compound; system; theory; remark; result
amorphous In-Ga-Zn oxide (In:Ga:Zn = 1:4:1); "O atom (bonded to 2 Ga and 1 Zn; 2.69 Å from the defect) at an O vacancy (charge +2; the missing O was bonded to 1 In, 1 Ga and 1 Zn; nearest metals Ga at 2.4 Å, Zn at 2.6 Å, In at 2.6 Å, Ga at 2.8 Å and Ga at 2.9 Å)"; LAK on r²SCAN geometries; "such values missed their lab check; a learned potential made the glass"; ¹⁷O quadrupolar coupling constant C_Q 4.93 MHz
amorphous phase of In-Ga-Zn-O with 3:2:1 cation stoichiometry; O atom (bonded to 2 Ga and 1 Zn at 1.86 to 1.99 Å), pristine, quenched model 8; HSE06 on r²SCAN geometries; "such values missed their lab check; a learned potential made the glass"; ¹⁷O quadrupolar coupling constant C_Q 5.84 MHz
amorphous In-Ga oxide (In:Ga = 1:2); O atom (bonded to 2 In and 2 Ga at 1.93 to 2.25 Å), defect-free, quenched sample 4; r2SCAN meta-GGA; "such values missed their lab check; a learned potential made the glass"; "¹⁷O quadrupolar coupling constant C_Q -3.50 MHz; quadrupolar asymmetry parameter η_Q 0.38"
amorphous Ga-Zn oxide (Ga:Zn = 2:1); "O atom (bonded to 2 Ga and 1 Zn; 3.92 Å from the defect) at an O vacancy holding two H (charge 0; as two H on metals; the missing O was bonded to 3 Ga; nearest metals Ga at 1.8 Å, Ga at 2.1 Å, Ga at 2.2 Å, Zn at 3.4 Å and Ga at 3.5 Å)"; LAK on r²SCAN geometries; "such values missed their lab check; a learned potential made the glass"; ¹⁷O quadrupolar coupling constant C_Q 4.17 MHz
amorphous In-Zn-O with In:Zn = 1:5; "O atom (bonded to 4 Zn; 3.11 Å from the defect) at an O vacancy holding one H (charge +1; as H on metal; the missing O was bonded to 4 Zn; nearest metals Zn at 1.9 Å, Zn at 2.0 Å, Zn at 2.1 Å, Zn at 3.1 Å and Zn at 3.1 Å)"; r2SCAN meta-GGA; "such values missed their lab check; a learned potential made the glass"; "¹⁷O quadrupolar coupling constant C_Q 3.42 MHz; quadrupolar asymmetry parameter η_Q 0.39"
amorphous-phase Ga2O3; "O atom (neighbours Ga at 1.78 Å (which has 4 O), Ga at 1.86 Å (4 O), Ga at 2.10 Å (5 O); 2.37 Å from the defect) at an O vacancy holding one H (charge +1; as H on metal; the missing O was bonded to 3 Ga; nearest metals Ga at 1.9 Å, Ga at 2.2 Å, Ga at 2.2 Å, Ga at 3.2 Å and Ga at 3.4 Å)"; HSE06 on r²SCAN geometries; "such values missed their lab check; a learned potential made the glass"; "¹⁷O quadrupolar coupling constant C_Q 5.75 MHz; quadrupolar asymmetry parameter η_Q 0.64"
amorphous Ga-Zn-O with Ga:Zn = 1:1; O atom (bonded to 2 Ga and 2 Zn at 1.86 to 2.21 Å), pristine, quenched model 3; r2SCAN meta-GGA; "such values missed their lab check; a learned potential made the glass; the sign means little, as η is near 1"; "¹⁷O quadrupolar coupling constant C_Q -2.22 MHz; quadrupolar asymmetry parameter η_Q 0.97"
InGaZnO4 (amorphous, quench rate = 3 K/ps); "O atom (neighbours Ga at 1.93 Å (which has 4 O), Zn at 1.93 Å (4 O), In at 2.10 Å (5 O), Zn at 2.34 Å (5 O); H at 2.04 Å; 1.78 Å from the defect) at an O vacancy with one H 3.7 Å away (charge -1; as H on metal; the missing O was bonded to 1 In, 1 Ga and 2 Zn; the metals nearest to the vacant site are Ga at 1.2 Å, Ga at 1.7 Å, Ga at 2.8 Å, Zn at 3.0 Å and In at 3.3 Å)"; r2SCAN meta-GGA; "such values missed their lab check; a learned potential made the glass; it may ionize in a larger cell; metals trap two of the electrons, and in HSE06 such forms are almost never as stable as charge +1"; "¹⁷O quadrupolar coupling constant C_Q 3.96 MHz; quadrupolar asymmetry parameter η_Q 0.67"
amorphous In-Zn-O with In:Zn = 2:1; "O atom (bonded to 3 In and 1 Zn; 3.48 Å from the defect) at interstitial H (charge -1; as a hydroxyl; nearest metals Zn at 2.4 Å, Zn at 2.6 Å, In at 2.7 Å, In at 2.8 Å and In at 2.8 Å)"; LAK on r²SCAN geometries; "such values missed their lab check; a learned potential made the glass; it may ionize in a larger cell; metals trap two of the electrons, and in HSE06 such forms are almost never as stable as charge +1"; ¹⁷O quadrupolar coupling constant C_Q -1.24 MHz
amorphous In-Ga-O with In:Ga = 1:5; "O atom (bonded to 1 In and 2 Ga; 3.89 Å from the defect) at interstitial H (charge +1; as a hydroxyl; nearest metals Ga at 2.4 Å, In at 2.6 Å, Ga at 2.7 Å, Ga at 2.9 Å and Ga at 3.0 Å)"; r2SCAN meta-GGA; "such values missed their lab check; a learned potential made the glass"; "¹⁷O quadrupolar coupling constant C_Q 5.81 MHz; quadrupolar asymmetry parameter η_Q 0.36"
amorphous Ga-Zn-O with Ga:Zn = 5:1; "O atom (bonded to 3 Ga; 2.77 Å from the defect) at interstitial H (charge -1; as a hydroxyl; nearest metals Ga at 2.4 Å, Ga at 2.5 Å, Ga at 2.9 Å, Ga at 3.0 Å and Ga at 3.2 Å)"; HSE06 on r²SCAN geometries; "such values missed their lab check; a learned potential made the glass; metals trap two of the electrons; includes a lasting rearrangement of the glass"; ¹⁷O quadrupolar coupling constant C_Q 5.26 MHz
amorphous In-Ga-Zn oxide (In:Ga:Zn = 2:1:3); "O atom (bonded to 2 Ga and 2 Zn; 3.49 Å from the defect) at interstitial H (charge -1; as a hydroxyl; nearest metals Zn at 2.5 Å, Zn at 2.6 Å, Zn at 2.6 Å, Ga at 2.7 Å and In at 2.7 Å)"; r2SCAN meta-GGA; "such values missed their lab check; a learned potential made the glass; it may ionize in a larger cell; metals trap two of the electrons, and in HSE06 such forms are almost never as stable as charge +1"; "¹⁷O quadrupolar coupling constant C_Q -1.23 MHz; quadrupolar asymmetry parameter η_Q 0.70"
amorphous In-Ga-O with In:Ga = 2:1; "O atom (bonded to 2 In and 1 Ga; 3.42 Å from the defect) at an O vacancy (charge 0; the missing O was bonded to 2 In and 2 Ga; nearest metals In at 1.8 Å, Ga at 1.8 Å, In at 2.1 Å, Ga at 2.3 Å and Ga at 3.7 Å)"; r2SCAN meta-GGA; "such values missed their lab check; a learned potential made the glass"; "¹⁷O quadrupolar coupling constant C_Q 5.60 MHz; quadrupolar asymmetry parameter η_Q 0.13"
amorphous In-Zn-O with In:Zn = 5:1; "O atom (bonded to 3 In and 1 Zn; 3.66 Å from the defect) at an O vacancy (charge +2; the missing O was bonded to 2 In and 2 Zn; nearest metals Zn at 2.3 Å, In at 2.4 Å, In at 2.4 Å, Zn at 2.7 Å and In at 3.8 Å)"; HSE06 on r²SCAN geometries; "such values missed their lab check; a learned potential made the glass"; ¹⁷O quadrupolar coupling constant C_Q 1.47 MHz
amorphous In-Ga-Zn oxide (In:Ga:Zn = 3:1:1); O atom (bonded to 2 In, 1 Ga and 1 Zn at 1.92 to 2.22 Å), defect-free, quenched sample 8; HSE06 on r²SCAN geometries; "such values missed their lab check; a learned potential made the glass"; ¹⁷O quadrupolar coupling constant C_Q 3.21 MHz
amorphous phase of In-Ga-Zn-O with 2:1:2 cation stoichiometry; O atom (bonded to 3 In and 1 Zn at 1.96 to 2.63 Å), pristine, quenched model 6; HSE06 on r²SCAN geometries; "such values missed their lab check; a learned potential made the glass"; ¹⁷O quadrupolar coupling constant C_Q 5.28 MHz